Simulation summary

When PtCo3 (space group Pm-3m, #221) is calculated with PET-OMat-S (machine-learned potential), the lowest optical phonon frequency at Γ (imaginary shown as negative) is 109.9 cm-1. When InGa4Sb5 (space group R3m) (+1.2% biaxial strain in the (0001) plane) is calculated with r2SCAN, the lowest optical phonon frequency at Γ (imaginary shown as negative) is 30.81 cm-1. We ran rVV10 on MnSnS4 (space group P2/m, #10) (+3% shear strain between [010] and [001]) and found that its lowest optical phonon frequency at Γ (imaginary shown as negative) is 93.82 cm-1. When YNi2SiP (space group I4mm) is calculated with HSE06, the lowest optical phonon frequency at Γ (imaginary shown as negative) is 153.3 cm-1. When Ni6SnSb (space group P-6m2, #187) is calculated with PBEsol, the lowest optical phonon frequency at Γ (imaginary shown as negative) is 105.6 cm-1. We ran PET-MAD-S 1.6 (machine-learned potential) on NbRuPt2 (space group P4/mmm) and found that its lowest optical phonon frequency at Γ (imaginary shown as negative) is 99.09 cm-1. When CsSrBiBr6 (space group P312) is calculated with PBEsol, the lowest optical phonon frequency at Γ (imaginary shown as negative) is 12.24 cm-1, the orientationally averaged electronic relative permittivity εr,∞ is 3.120, the n∞ (orientational average) is 1.766 and the birefringence n∥ − n⊥ relative to the optic axis is -0.105. When LaAu2Zn2 (space group I4/mmm, #139) (+1.5% uniaxial strain along [001]) is calculated with PBEsol, the lowest optical phonon frequency at Γ (imaginary shown as negative) is 58.80 cm-1. We ran HSE06 on eta-Ti3N2 (space group R-3m) and found that its lowest optical phonon frequency at Γ (imaginary shown as negative) is 119.6 cm-1. When HgB2C8N8 (space group P-3m1, #164) (+3% biaxial strain in the (0001) plane) is calculated with PET-MAD-S 1.6+D3(BJ) (machine-learned potential), the lowest optical phonon frequency at Γ (imaginary shown as negative) is 60.33 cm-1. When B2PAs (space group P-4m2) (at 4 GPa) is calculated with PBEsol, the lowest optical phonon frequency at Γ (imaginary shown as negative) is 244.4 cm-1, the κl,avg (300 K) is 457.1 W m-1 K-1, the phonon thermal conductivity perpendicular to the c-axis at 300 K is 490.7 W m-1 K-1, the lattice thermal conductivity κL along c at 300 K is 390.1 W m-1 K-1 and the average κL at 300 K (isotopically pure) is 497.0 W m-1 K-1. When Cu2HgBrCl2I (space group P1, #1) (+1.6% biaxial strain in the (001) plane) is calculated with PET-OMat-S (machine-learned potential), the lowest optical phonon frequency at Γ (imaginary shown as negative) is 32.86 cm-1.